Simulation summary

Q: What does DFT (LDA) give for a (100) slab of orthorhombic cadmium metastannate (11.2 Å thick layer)?
A: The ionization potential is 6.64 eV.

Q: What does MGGAC give for a (0001) slab of YbAl₂Ge₂ (P3̄m1, no. 164) (13.5 Å thick layer) (remark: 4f levels left out)?
A: The ionization potential is 4.70 eV.

Task: estimate the SCAN+rVV10 result for the (110) surface of MgHfPt2Sb2 (I-42d) (4.5 Å film).
Answer: ionization potential 4.30 eV

Task: estimate the DFT (r2SCAN) result for a (010) slab of Ca₂LaTaO₆ (C2/m, no. 12) (5.9 Å thick layer).
Answer: ionization potential 5.27 eV

Q: What does DFT (r2SCAN) give for a (100) slab of AgBGeO₄ (I4̄, no. 82) (4.9 Å thick layer)?
A: The ionization potential is 5.56 eV.

Task: estimate the TASK result for a (010) slab of MgPb₃S₃Se (Cm, no. 8) (10.2 Å thick layer).
Answer: ionization potential 4.75 eV

Q: What does N12-SX give for the (101) surface of Ga2Te5 (I4/m) (20.6 Å film)?
A: The ionization potential is 5.35 eV.

Task: estimate the r²SCAN+rVV10 result for a (100) slab of LaYO₂Te (I4mm, no. 107) (4.0 Å thick layer).
Answer: ionization potential 3.97 eV